First-principles data

Na2Mg2SbP (Cm) by AM05 (remark: doubtful: it includes the strain energy of another functional's geometry) -> NaMgP–NaMgSb mixing energy (P63mc endmembers as reference) 15.85 meV per atom
tetragonal selenium monosulfide (SeS) (P4/mmm), (001) face, 13.7 Å thick film by r²SCAN -> electronic DOS in a window of about ±0.2 eV centered on the Fermi energy 0.396 states/eV per atom
trigonal selenium (Se) (P3_121), neutral vacancy, 27-atom supercell, elemental reference states by revPBE (remark: doubtful: it includes the strain energy of another functional's geometry) -> E_f 0.94 eV
Ga5AlP6 (C222), C substituting for P (next to 4 Ga), 1 in 12 by r²SCAN -> calculated widest band gap in the vicinity of the Fermi level 1.696 eV, calculated energy gap between occupied and unoccupied states 0.000 eV